Calculations on BaTlPbBi (space group Pmmm) with r²SCAN+rVV10 yield a volume of 33 Å³ per atom. With HSE06+D3, we obtain for BrCl3 (space group P21) a volume of 28 Å³ per atom. With r²SCAN+rVV10, we obtain for thorium ditelluride (space group #71) a volume of 32 Å³ per atom. Calculations on Cs₂Ca₂W₃O₁₂ (space group #198) with r2SCAN meta-GGA yield a volume of 20 Å³ per atom.